crystal; space group; system; functional; remark; surface energy [J/m²]
Na2BiSbO6(011); No. 34; -; r2SCAN; may be polar; 0.82
ordered Sr0.5Ca0.5F2(201); No. 123; -; r2SCAN; -; 0.56
GeMoO4; P2/c; (110) surface; r²SCAN+U; -; 1.21
BeS; Cc; (021) surface; r2SCAN; -; 0.70
TmRu2Si2(001); No. 139; -; r2SCAN; -; 1.64
Be2SiS2Br4(100); No. 72; -; r2SCAN; -; 0.03
Cd16Zn15InPTe31; Cm; (111) surface; r2SCAN; -; 0.28
TiWBC(101); No. 63; -; r2SCAN; -; 2.38